crystal, space group, method, remark, ΔH_f [eV per atom], observed
Mg8Rh3Au, C2/m, r2SCAN, -, -0.44, -
ZnCd3Hg2S6, P1, r2SCAN, -, -0.65, -
SnS, No. 87, LAK, doubtful: it includes the strain energy of another functional's geometry, -0.45, "SnS (herzenbergite, Pnma): formation enthalpy -24 kcal/mol"
RuNaRb₂F₆, No. 225, SevenNet-0 (machine-learned potential), -, -2.37, -
Al₅NiPd₄, No. 123, HSE06, doubtful: it includes the strain energy of another functional's geometry, -0.97, -
In₂PdSc, No. 12, PBEsol, doubtful: it relaxed to a cell whose proportions differ from the given one's by over 8%, -0.59, -
ordered Ba₃Al₁.₅In₀.₅O₆, No. 38, MACE-MPA-0 (machine-learned potential), -, -2.71, -
ordered Ba₂.₅Sr₀.₅Ti₂O₇, No. 38, SevenNet-0 (machine-learned potential), -, -3.07, -
Zr₆C₂N₃O, No. 12, HSE06, -, -1.77, -
RuNbP, No. 62, LDA, doubtful: it includes the strain energy of another functional's geometry, -0.92, -
Li3TaO4, C2/m, LDA, doubtful: it includes the strain energy of another functional's geometry, -2.75, -
CuPdLa₂, No. 38, vdW-DF2, doubtful: it includes the strain energy of another functional's geometry, -0.59, -
WSSe, Pnma, HSE06+D3(BJ), doubtful: it includes the strain energy of another functional's geometry, -0.81, -
ordered Pt₃Al₀.₅In₀.₅, No. 225, SCAN+rVV10, -, -0.62, -
ZnLiNaO₂, No. 12, MACE-MPA-0+D3(BJ) (machine-learned potential), doubtful: it relaxed to a cell whose proportions differ from the given one's by over 8%, -1.72, -
V₂NiSe₄, No. 12, r²SCAN+rVV10, doubtful: it includes the strain energy of another functional's geometry, -0.71, -